crystal  space group  system  method  remark  result  observed
A15 V3Si  Pm-3n  -  MS1  -  density of states within about 0.4 eV of the Fermi level 1.193 states/eV per atom  -
manganese gallium germanide (MnGaGe)  P4/nmm  -  DFT (LDA)  -  density of states within about 0.4 eV of the Fermi level 0.645 states/eV per atom; spin polarisation near the Fermi level -47.44 %; largest spin moment on one atom 1.504 μB  ordered moment 1.66 μB (Cu2Sb type, for Mn, M(I) site)
iron aluminum silicide (Fe3Al2Si)  P-3m1  -  optB88-vdW  doubtful: the run may have ended in a false, metastable or unconverged electronic or spin state  density of states within about 0.4 eV of the Fermi level 0.978 states/eV per atom; largest spin moment on one atom 0.001 μB  -
YAu6Al  C2/m  neutral Al vacancy, 32-atom cell  DFT-PBEsol  -  density of states within about 0.4 eV of the Fermi level 0.350 states/eV per atom  -
intermetallic Ni10Sn3  P63/m  Sb atom occupying a Sn lattice site, site fraction 1/6  DFT (LDA)  -  density of states within about 0.4 eV of the Fermi level 1.185 states/eV per atom  -
hafnium zirconium vanadium selenide (Hf2ZrVSe8)  P2/m  -  vdW-DF  -  density of states within about 0.4 eV of the Fermi level 0.342 states/eV per atom; spin polarisation near the Fermi level 66.61 %; largest spin moment on one atom 1.378 μB  -
Ta2W2Mo3P7  P3m1  neutral Ta interstitial, 56-atom cell  DFT-PBEsol  -  density of states within about 0.4 eV of the Fermi level 0.399 states/eV per atom  -
A15 Mo3Al  -  Fe atom occupying a Mo lattice site, Fe doping level: 16.7%  DFT (LDA)  -  density of states within about 0.4 eV of the Fermi level 0.663 states/eV per atom  -
intermetallic Zr3Pd2Zn  P4mm  neutral missing Pd atom (14-fold site), cell size N_atoms = 24  r2SCAN-L  -  density of states within about 0.4 eV of the Fermi level 0.823 states/eV per atom  -
intermetallic PtNi2Al3  P4/mmm  -  HISS  -  density of states within about 0.4 eV of the Fermi level 0.281 states/eV per atom  -
titanium molybdenum sulfide (TiMo2S6)  Cm  vanadium atom occupying a Mo lattice site (site 2 of 2), site fraction 1/6  r2SCAN+D3(BJ)  -  density of states within about 0.4 eV of the Fermi level 0.347 states/eV per atom; spin polarisation near the Fermi level 5.75 %; net spin moment of the cell 1.11 μB; largest spin moment on one atom 0.791 μB  -
strontium iron nickel oxide (Sr2FeNiO6)  Fm-3m  neutral Ni antisite on the Fe site, cell size N_atoms = 40  DFT-r2SCAN  -  density of states within about 0.4 eV of the Fermi level 0.554 states/eV per atom; largest spin moment on one atom 2.898 μB  -
niobium silicide (Nb3Si2)  P4/mbm  -  optB86b-vdW  -  density of states within about 0.4 eV of the Fermi level 0.598 states/eV per atom  -
MnPt4Fe2Co3  P2/m  -  DFT-PBEsol  -  density of states within about 0.4 eV of the Fermi level 1.163 states/eV per atom; spin polarisation near the Fermi level -42.53 %; largest spin moment on one atom 3.240 μB; energy of mixing from MnPt4Co5 and MnPt4Fe5 in the P4/m structure 1.007 meV/atom  -
cubic Laves phase TiCo2  -  -  AM05  -  density of states within about 0.4 eV of the Fermi level 1.426 states/eV per atom  -
intermetallic W4Mo3  C2/m  neutral missing W atom (next to 3 Mo and 5 W), cell size N_atoms = 28  DFT-HSE06  -  density of states within about 0.4 eV of the Fermi level 0.398 states/eV per atom  -